Calculated properties

amorphous In-Ga oxide (In:Ga = 1:2), O atom (bonded to 2 In and 2 Ga; to 2 In and 1 Ga without the defect; 3.99 Å from the defect) at an O vacancy holding two H (charge +2; as one H on metal and a hydroxyl; the missing O was bonded to 1 In and 2 Ga; nearest metals Ga at 1.8 Å, In at 2.1 Å, Ga at 2.2 Å, In at 3.3 Å and Ga at 3.6 Å) by LAK on r2SCAN geometries (remark: such values missed their lab check; a learned potential made the glass; the structure isn't a minimum in HSE06) → quadrupole coupling C_Q of ¹⁷O 2.96 MHz
amorphous InGaZnO₄, O atom (bonded to 1 In, 2 Ga and 1 Zn at 1.88 to 2.19 Å), sample 6, generated by quenching, no defect introduced by LAK on r2SCAN geometries (remark: such values missed their lab check; a learned potential made the glass) → quadrupole coupling C_Q of ¹⁷O -2.16 MHz
a-In-Zn-O (cation ratio In:Zn = 1:1), O atom (bonded to 1 In and 3 Zn; 1.80 Å from the defect) at interstitial H (charge -1; as a hydroxyl; nearest metals Zn at 2.2 Å, Zn at 2.4 Å, In at 2.6 Å, In at 2.6 Å and In at 2.7 Å) by LAK on r2SCAN geometries (remark: such values missed their lab check; a learned potential made the glass; metals trap two of the electrons, and in HSE06 such forms are almost never as stable as charge +1; includes a lasting rearrangement of the glass) → quadrupole coupling C_Q of ¹⁷O 3.40 MHz
amorphous 3:1:1 indium-gallium-zinc oxide, O atom (bonded to 3 In at 2.10 to 2.14 Å) (the lower in coupling of 2 such), sample 3, generated by quenching, no defect introduced by HSE06 on r2SCAN geometries (remark: such values missed their lab check; a learned potential made the glass) → quadrupole coupling C_Q of ¹⁷O 4.42 MHz
amorphous In-Ga oxide (In:Ga = 1:1), O atom (bonded to 3 In and 1 Ga at 1.89 to 2.55 Å), defect-free, quenched sample 4 by r2SCAN with semicore states (remark: such values missed their lab check; a learned potential made the glass) → quadrupole coupling C_Q of ¹⁷O 3.15 MHz
amorphous 1:3:2 indium-gallium-zinc oxide, O atom (bonded to 1 In and 2 Ga; 2.41 Å from the defect) at an O vacancy holding one H (charge +1; as H on metal; the missing O was bonded to 1 In, 1 Ga and 1 Zn; nearest metals Zn at 1.7 Å, Ga at 2.0 Å, In at 2.6 Å, Ga at 3.1 Å and Ga at 3.2 Å) by r2SCAN (remark: such values missed their lab check; a learned potential made the glass) → quadrupole coupling C_Q of ¹⁷O 5.20 MHz, field-gradient asymmetry η 0.64
amorphous Ga₂O₃, O atom (bonded to 3 Ga; 3.22 Å from the defect) at interstitial H (charge -1; as H on metal; nearest metals Ga at 1.6 Å, Ga at 2.4 Å, Ga at 2.6 Å, Ga at 2.9 Å and Ga at 2.9 Å) by r2SCAN (remark: such values missed their lab check; a learned potential made the glass; the structure isn't a minimum in HSE06; usually not the lowest form at this charge) → quadrupole coupling C_Q of ¹⁷O 4.96 MHz, field-gradient asymmetry η 0.64
amorphous 4:2:3 indium-gallium-zinc oxide, O atom (bonded to 3 In; 2.77 Å from the defect) at an O vacancy holding two H (charge +2; as one H on metal and a hydroxyl; the missing O was bonded to 3 In; nearest metals In at 2.1 Å, In at 2.5 Å, Zn at 2.8 Å, In at 2.9 Å and Zn at 3.4 Å) by HSE06 on r2SCAN geometries (remark: such values missed their lab check; a learned potential made the glass) → quadrupole coupling C_Q of ¹⁷O 5.91 MHz
amorphous 1:2:1 indium-gallium-zinc oxide, O atom (neighbours Ga at 1.81 Å (which has 4 O), Zn at 1.94 Å (5 O), Zn at 2.10 Å (4 O); 3.42 Å from the defect) at interstitial H (charge -1; as H on metal; nearest metals Zn at 1.8 Å, In at 1.9 Å, Zn at 2.8 Å, Ga at 3.0 Å and Zn at 3.2 Å) by LAK on r2SCAN geometries (remark: such values missed their lab check; a learned potential made the glass; usually not the lowest form at this charge; includes a lasting rearrangement of the glass; the sign means little, as η is near 1) → quadrupole coupling C_Q of ¹⁷O 3.80 MHz, field-gradient asymmetry η 0.90
amorphous 4:1:1 indium-gallium-zinc oxide, O atom (bonded to 3 In and 1 Zn at 2.01 to 2.27 Å), sample 2, generated by quenching, no defect introduced by r2SCAN (remark: such values missed their lab check; a learned potential made the glass) → quadrupole coupling C_Q of ¹⁷O -1.29 MHz, field-gradient asymmetry η 0.66
amorphous 1:1:4 indium-gallium-zinc oxide, O atom (bonded to 1 Ga and 3 Zn; 3.05 Å from the defect) at an O vacancy holding one H (charge +1; as H on metal; the missing O was bonded to 4 Zn; nearest metals Zn at 1.9 Å, Zn at 2.1 Å, Zn at 2.4 Å, Zn at 2.8 Å and Zn at 2.9 Å) by HSE06 on r2SCAN geometries (remark: such values missed their lab check; a learned potential made the glass) → quadrupole coupling C_Q of ¹⁷O 3.09 MHz
amorphous 1:1:2 indium-gallium-zinc oxide, O atom (bonded to 1 Ga and 3 Zn; 3.19 Å from the defect) at interstitial H (charge -1; as a hydroxyl; nearest metals Zn at 2.4 Å, Zn at 2.5 Å, Zn at 2.6 Å, In at 2.8 Å and Zn at 3.1 Å) by LAK on r2SCAN geometries (remark: such values missed their lab check; a learned potential made the glass; it may ionize in a larger cell; metals trap two of the electrons, and in HSE06 such forms are almost never as stable as charge +1) → quadrupole coupling C_Q of ¹⁷O 3.81 MHz
amorphous In-Ga oxide (In:Ga = 1:5), O atom (bonded to 2 In and 1 Ga; to 2 In and 2 Ga without the defect; 2.71 Å from the defect) at an O vacancy (charge +2; the missing O was bonded to 1 In and 2 Ga; nearest metals Ga at 2.0 Å, In at 2.4 Å, Ga at 2.5 Å, Ga at 3.4 Å and Ga at 3.7 Å) by r2SCAN (remark: such values missed their lab check; a learned potential made the glass; the structure isn't a minimum in HSE06; includes a lasting rearrangement of the glass) → quadrupole coupling C_Q of ¹⁷O 3.07 MHz, field-gradient asymmetry η 0.56
amorphous 2:2:1 indium-gallium-zinc oxide, O atom (bonded to 1 In, 1 Ga and 2 Zn at 1.88 to 2.18 Å), sample 5, generated by quenching, no defect introduced by HSE06 on r2SCAN geometries (remark: such values missed their lab check; a learned potential made the glass) → quadrupole coupling C_Q of ¹⁷O 2.68 MHz
amorphous Ga-Zn oxide (Ga:Zn = 2:1), O atom (bonded to 2 Ga and 1 Zn; 2.98 Å from the defect) at an O vacancy (charge 0; the missing O was bonded to 3 Ga; nearest metals Ga at 1.4 Å, Ga at 1.6 Å, Ga at 2.3 Å, Ga at 3.4 Å and Zn at 3.4 Å) by r2SCAN (remark: such values missed their lab check; a learned potential made the glass) → quadrupole coupling C_Q of ¹⁷O 5.82 MHz, field-gradient asymmetry η 0.39
amorphous 2:1:1 indium-gallium-zinc oxide, O atom (bonded to 3 In and 1 Ga; to 4 In without the defect; 2.51 Å from the defect) at interstitial H (charge -1; as a hydroxyl; nearest metals In at 2.5 Å, In at 2.7 Å, Zn at 2.7 Å, In at 2.8 Å and Ga at 3.0 Å) by HSE06 on r2SCAN geometries (remark: such values missed their lab check; a learned potential made the glass; metals trap two of the electrons, and in HSE06 such forms are almost never as stable as charge +1; includes a lasting rearrangement of the glass) → quadrupole coupling C_Q of ¹⁷O 1.32 MHz
a-In-Zn-O (cation ratio In:Zn = 1:3), O atom (bonded to 2 In and 2 Zn; 3.14 Å from the defect) at interstitial H (charge +1; as a hydroxyl; nearest metals Zn at 2.5 Å, Zn at 2.5 Å, Zn at 2.6 Å, Zn at 2.6 Å and Zn at 2.6 Å) by HSE06 on r2SCAN geometries (remark: such values missed their lab check; a learned potential made the glass; includes a lasting rearrangement of the glass) → quadrupole coupling C_Q of ¹⁷O 1.64 MHz
amorphous 1:3:6 indium-gallium-zinc oxide, O atom (bonded to 1 Ga and 3 Zn at 1.87 to 2.14 Å), sample 2, generated by quenching, no defect introduced by r2SCAN (remark: such values missed their lab check; a learned potential made the glass) → quadrupole coupling C_Q of ¹⁷O 2.27 MHz, field-gradient asymmetry η 0.03
a-In-Ga-O (cation ratio In:Ga = 3:1), O atom (bonded to 3 In and 1 Ga at 1.82 to 2.41 Å), sample 3, generated by quenching, no defect introduced by r2SCAN with semicore states (remark: such values missed their lab check; a learned potential made the glass) → quadrupole coupling C_Q of ¹⁷O -2.84 MHz
amorphous In-Ga-Zn oxide (In:Ga:Zn = 5:1:3), O atom (bonded to 3 In and 1 Zn; 3.74 Å from the defect) at interstitial H (charge +1; as a hydroxyl; nearest metals In at 2.5 Å, In at 2.7 Å, Zn at 2.8 Å, In at 2.9 Å and In at 3.0 Å) by LAK on r2SCAN geometries (remark: such values missed their lab check; a learned potential made the glass) → quadrupole coupling C_Q of ¹⁷O -1.72 MHz
amorphous In-Ga-Zn oxide (In:Ga:Zn = 3:1:2), O atom (bonded to 2 In and 2 Zn; 3.98 Å from the defect) at an O vacancy holding one H (charge +1; as H on metal; the missing O was bonded to 3 In; nearest metals In at 2.0 Å, In at 2.3 Å, In at 2.5 Å, Zn at 3.6 Å and In at 3.7 Å) by LAK on r2SCAN geometries (remark: such values missed their lab check; a learned potential made the glass) → quadrupole coupling C_Q of ¹⁷O -2.57 MHz